Calculations on Si-Si cleavage by HF2⁻(aq) in SiGeSn modeled as the Si(SiH3)(SnH3)(OH)-SiH3 cluster (extra explicit waters: 3, etchant: 1 M, mechanism: associative) with ωB97M-V/SMD//B3LYP-D4 (remark: this method missed its lab check; no saddle was found, so a constrained structure stands in for it) yield an electronic energy of TS2 (Si–Si bond cleavage) relative to separated reactants of -0.6 kJ mol⁻¹.
Calculations on Ge-Ge scission by HF2⁻(aq) (Ge model cluster: Ge(GeH3)(OH)F-GeH3) (extra explicit waters: 3, etchant: 1 M, mechanism: associative) with ωB97M-V/SMD//B3LYP-D4 (remark: this method missed its lab check; no saddle was found, so a constrained structure stands in for it) yield an electronic energy of TS2 (Ge–Ge bond cleavage) relative to separated reactants of 58.2 kJ mol⁻¹.
With ωB97M-V/SMD//B3LYP-D4, we obtain for H3PO4-mediated Sn–O bond scission in the SnO model cluster Sn(OH)-OSnOH in water (1 M etchant, 3 more waters treated explicitly, bond from the metal to the incoming group forms first) (remark: this method missed its lab check; no saddle was found, so a constrained structure stands in for it; includes the metal's uptake of water; the metal may hold too few waters; forms with a further bridge, which can be much lower, were left out) a TS2 electronic energy (Sn-O bond breaks, vs. free reactants) of -168.5 kJ mol⁻¹.
Calculations on the aqueous cleavage of the Si-Sb bond of SiH2(OH)-SbH2 (a cluster model of antimony-doped silicon) by acid hydrolysis with H3O⁺ (extra explicit waters: 3, etchant: 1 M, mechanism: associative) with ωB97M-V/SMD//B3LYP-D4 (remark: this method missed its lab check; no saddle was found, so a constrained structure stands in for it; probably too high, as the hydronium must stay beside the bond) yield an electronic energy change from the separated reactants to the second transition state, in which a new Si–O bond is formed of 49.2 kJ mol⁻¹.
With ωB97M-V/SMD//B3LYP-D4, we obtain for aq. H2O2 oxidation of In(OH)2(H2O)-PH2 (In-P bond, InP cluster model) (multistep oxidation in 1 M etchant with 2 extra explicit solvent waters) (remark: this method missed its lab check; no saddle was found, so a constrained structure stands in for it; includes the metal's uptake of water; the metal may hold too few waters) an electronic energy change from the separated reactants to the second transition state, in which a new In–O bond is formed of -366.4 kJ mol⁻¹.